Computed values

With rev-vdW-DF2, we obtain for cyclo-CH2CH2CH2CH2CH2CH2CH2CH2 adsorbed on Ir(100) a length of the longest C-C bond within the adsorbed species of 1.54 Å and an intra-adsorbate C–H bond length of 1.14 Å.
Calculations on the etch step (*N)2(*NH)SiH + H2O(g) → (*N)2SiH(OH)···*NH2 (H2O adding across the Si-N back bond (to *NH)) on β-Si3N4(0001) with surface group densities of 6.0 nm⁻² for NH2 and 6.0 nm⁻² for NH (1.50 nm² surface cell) with r2SCAN+rVV10 yield a ZPE correction to Ea (adsorbed state → TS) of -0.10 eV and a zero-point energy correction to the adsorption energy prior to reaction of 0.11 eV.
Calculations on the 10 non-hydroxyl O atoms (those within 4 Å of the defect) at interstitial H (charge -1; as a hydroxyl; nearest metals Zn at 2.5 Å, Zn at 2.6 Å, Ga at 2.7 Å, In at 2.7 Å and In at 2.8 Å) in amorphous InGaZnO_x (In/Ga/Zn molar ratio 5/1/6) with r²SCAN (remark: not checked against measurements; a learned potential made the glass; it may ionize in a larger cell; metals trap two of the electrons, and in HSE06 such forms are almost never as stable as charge +1; includes a lasting rearrangement of the glass; without the cell's charged background, about 0.2 eV higher per unit of positive charge) yield an average initial-state O 1s core-level binding energy shift relative to the same atoms in the defect-free structure of -0.02 eV.
Calculations on gaseous SnH(NH2) (name: amidohydridotin) with binary-encounter-Bethe (BEB) theory on G0W0 levels//ωB97X-D3(BJ) (remark: not checked against measurements) yield a position of the maximum in the electron ionisation cross-section of 58 eV.
Calculations on As on O's site in monoclinic ZrO2 [P21/c] (on the O site with 4 Zr neighbours at a mean 2.21 Å, net spin 0 μB at charge +3 and 1 μB at charge +2, in a metastable form at charge +2) with DD-r2SCAN (remark: it has rearranged away from the named sites; one charge is never the lowest (negative U)) yield a (+3/+2) defect level above the top of the valence band of 4.82 eV and a (+3/+2) defect level below the bottom of the conduction band of 1.19 eV.
With r2SCAN+rVV10 on rev-vdW-DF2 geometries, we obtain for an ordered monolayer of the phosphonic acid C18H39O3P (R-PO(OH)2 → RPO3* + H2, R = octadecyl) on pristine Rh(111) (4.02 molecules/nm², 1 per cell) (remark: not checked against measurements) an energy of reaction per attached molecule starting from the unfunctionalised substrate and the gas (negative if downhill) of -2.55 eV and a substrate workfunction (WF) before SAM deposition of 5.24 eV.
With RPBE//rev-vdW-DF2, we obtain for splitting of adsorbed cyclo[CH(SiI3)CHCHCHCH] into adsorbed Cp and adsorbed SiI3 on the Co/Si-terminated (110) facet of CoSi2 (remark: not checked against measurements) a ΔE_rxn (species adsorbed separately) of -0.88 eV.
Calculations on the reaction AlH3(N(CH3)3)* → AlH3* + N(CH3)3* on Al/Rh-terminated RhAl(110) precovered with 15.8 Rh per nm² (surface cell area 1.01 nm²) with rev-vdW-DF2 (remark: this method missed its lab check on clean surfaces' barriers; an adsorbed state may be short-lived; it may split as it lands; only an estimate, as no saddle converged) yield an ETS − EIS, with the adsorbed reactant as initial state of 1.79 eV.